Simulation summary

Compound; Space group; Case; Method; Remark; Energy of formation [eV/atom]
CaIn2As; P4/mmm; -; DFT-PBEsol; -; -0.46
Na3PS4; Pmn21; -; r2SCAN+D3(BJ); doubtful: it includes the strain energy of another functional's geometry; -1.05
TiAg8; I4/mmm; -; DFT-r2SCAN; -; 0.08
BaZnO2 (barium zinc oxide); P4/nmm; -; SevenNet-l3i5 (machine-learned potential); -; -1.99
Pd2AgSn; P4/mmm; -; DFT-PBEsol; -; -0.37
C2H6Cl5TaSe; Cmc21; -; r2SCAN+D3(BJ); -; -0.78
ordered Hf0.5Zr0.5SiAs; P4mm; -; RPA@r2SCAN; -; -0.73
Hf2PtSe4Te2; Cm; -; r2SCAN+D3(BJ); -; -1.01
BiBr2I; P6_3/mmc; -; DFT-r2SCAN; -; -0.28
NiCo2Al3; I4/mmm; -; PET-OMat-S (machine-learned potential); -; -0.61
TiSe5; Cmcm; -; rev-vdW-DF2; -; -0.59
Zr4RuAu; P4/mmm; -; DFT-r2SCAN; -; -0.47
HgZnSeTe; C2; P1 order with 50% unlike pairs; MACE-MPA-0+D3(BJ) (machine-learned potential); -; -0.31
Hf8CoPd3; P4/mmm; -; MACE-MPA-0 (machine-learned potential); -; -0.46
GaAlSe3; Cmc2_1; -; rev-vdW-DF2; -; -0.71
Li2GeS3 (lithium metathiogermanate); Imm2; -; DFT-HSE06; doubtful: it includes the strain energy of another functional's geometry; -0.97